DFT results

- BaSrPtGa (R3m): r2SCAN meta-GGA ρ$_{0λ}$ within the basal plane 15.04 10⁻¹⁶ Ω m²
- KNaBaSn (F$\bar{4}$3m): B1WC theoretical minimum vertical band gap 1.391 eV
- NaCaSeCl (R3m): PET-OMat-S (machine-learned potential) Hill shear modulus 11.45 GPa, modulus of elasticity (Hill average) 29.79 GPa, C$_{11}$ 53.45 GPa, C$_{12}$ 18.17 GPa, C$_{13}$ 13.88 GPa, C$_{33}$ 33.01 GPa
- KCu2As2 (I4/mmm): r2SCAN meta-GGA minimum optical phonon frequency ω$_{min}$ at the Γ point (imaginary modes negative) 33.24 cm⁻¹, ρ$_{ph}$(300 K) in the ab plane 22.55 μΩ·cm, phonon contribution to the c-axis resistivity at 300 K 19.03 μΩ·cm, λ 0.316, mean free path of electrons at 300 K 9.692 nm
- RbKPdBr4 (Pmmm): HSE06 hybrid DFT length of lattice vector a 4.492 Å, b-axis lattice constant 7.500 Å, cell length c 7.724 Å, crystallographic density D$_x$ 3.514 g/cm³, avg. NN distance r$_{NN}$ 2.754 Å, shortest K nearest-neighbour distance 3.471 Å
- HfPtCuIn (F$\bar{4}$3m): HISS theoretical E$_{gap}$ 0.00 eV
- ordered CdSe$_{0.4}$Te$_{0.6}$ (R3m): r²SCAN-L theoretical minimum vertical band gap 0.551 eV
- Ba$_3$PCl$_3$ (Pm$\bar{3}$m): DFT (PBEsol) bulk modulus B 32 GPa
- In$_3$N$_2$As (P6$_3$mc): PET-OMAD-S (machine-learned potential) volume per atom 19.1 Å³/atom
- SnGe2Se6 (C2/m): rVV10 (remark: without LO-TO splitting) maximum zone-center phonon frequency (no LO-TO splitting) 237 cm⁻¹
- CoNiCuAl$_3$ (Amm2): HSE06 hybrid DFT theoretical E$_{gap}$ 0.00 eV
- HfO2 (C2/m): r2SCAN meta-GGA (remark: doubtful: two programs disagree under PBEsol) length of lattice vector a 6.068 Å, b-axis lattice constant 8.866 Å
- Y$_2$Sb (P4/nmm): HISS C$_{33}$ 165.2 GPa, C$_{44}$ 38.93 GPa, Voigt-Reuss-Hill Poisson ratio ν$_{VRH}$ 0.236, longitudinal sound speed in the polycrystalline material 4.570 km s⁻¹, S-wave velocity of the polycrystalline material 2.685 km s⁻¹, Debye temperature derived from elastic moduli 291.3 K
- BaVNiSb$_2$ (I$\bar{4}$m2): r2SCAN meta-GGA volume per atom 25.5 Å³/atom
- ZrNiSn (P63mc): AM05 heat of formation -0.66 eV atom⁻¹
- RbMg$_3$ZnPAs$_2$ (Pmm2): DFT-LDA volume per atom 22.9 Å³/atom
- AgZnAlTe$_3$ (Cm): HSE06 hybrid DFT volume per atom 30.3 Å³/atom
- TaNb$_2$S$_2$Se$_4$ (P3m1): r²SCAN+rVV10 heat of formation -1.05 eV atom⁻¹
- CrFeCoGe (F$\bar{4}$3m): r2SCAN meta-GGA (remark: doubtful: the cells may be in different spin or electronic states, so their differences needn't come from the stated change) volume per atom 12.2 Å³/atom
- In$_2$Al$_3$As$_2$Sb$_3$ (R3m), on the lattice of In2Ga3As2Sb3: SevenNet-0 (machine-learned potential) minimum optical phonon frequency ω$_{min}$ at the Γ point (imaginary modes negative) 28.58 cm⁻¹
- tantalum diphosphide (TaP$_2$) (Immm): vdW-DF near-Fermi-level density of states (DOS, window half-width ≈ 0.2 eV) 0.140 states/eV per atom
- ordered ZnSe$_{0.4}$Te$_{0.6}$ (R3m): Stillinger-Weber (force field) bulk modulus B 70 GPa
- NbWGeC$_3$ (P3m1): BEEF-vdW theoretical E$_{gap}$ 0.00 eV
- Hf$_2$Mo$_2$CN$_2$ (Imm2): r²SCAN+SOC volume per atom 12.2 Å³/atom